First-principles data

| Crystal | Space group | Case | Functional | Remark | Result |
|---|---|---|---|---|---|
| C₂S₂Ti₃Zr | P3m1 | neutral Vac_S (next to 6 Ti), 32-atom cell | r2SCAN meta-GGA | - | mean density of states in a window of roughly ±0.4 eV centred on EF 0.351 states/eV per atom |
| InLa₂Pd₂ | P4/mbm | neutral Pd_In, 30-atom cell, from the pure elements | PET-MAD-S 1.6 (machine-learned potential) | - | defect formation energy 0.4 eV |
| AlO₆ScZn₃ | R3m | In_Zn (site 2 of 3), 1 in 12 | HSE06 hybrid DFT | - | theoretical maximum gap around the Fermi energy 3.107 eV; theoretical HOMO-LUMO gap 0.000 eV |
| (100) GaIn₂PSb₂ surface | I-4m2 | 4.4 Å film | r²SCAN+SOC | - | electron affinity χ 3.9 eV |
| PbSr₃Te₄ | P4/mmm | neutral Srᵢ, 32-atom cell, from the pure elements | r²SCAN-L | doubtful: it includes the strain energy of another functional's geometry | defect formation energy -0.4 eV |
| chalcopyrite zinc silicon phosphide | - | Rh_Si, 1 in 8 | DFT (PBEsol) | doubtful: the moment doesn't fit the electron count, so bands are partly filled on this k-mesh | total spin magnetic moment of the cell 0.769 μ_B; largest on-site spin moment 0.227 μ_B |
| CuGa₂Te₄ | P-42m | Bi_Te, 1 in 16 | HSE06 hybrid DFT | doubtful: it includes the strain energy of another functional's geometry | ΔE_sub 0.5 eV |
| CoNiCu3 | R3m | (11-20) surface, 7.4 Å film | DFT (PBEsol) | - | mean density of states in a window of roughly ±0.2 eV centred on EF 0.868 states/eV per atom; spin polarization near the Fermi level -50.73 %; largest on-site spin moment 1.786 μ_B |
| AsSbSe₂Y₄ | P2/m | - | r²SCAN+SOC | - | mean density of states in a window of roughly ±0.4 eV centred on EF 0.336 states/eV per atom |
| BaLi₄O₄Sr | C2/m | - | DFT (PBEsol) | - | heat of formation -2.1 eV atom⁻¹ |
| AsCuGeTe | R3m | neutral Vac_Ge, 28-atom cell | HSE06 hybrid DFT | - | mean density of states in a window of roughly ±0.4 eV centred on EF 0.300 states/eV per atom |
| NiSc₃Zn₂ | C2/m | - | HISS | - | mean density of states in a window of roughly ±0.4 eV centred on EF 0.486 states/eV per atom |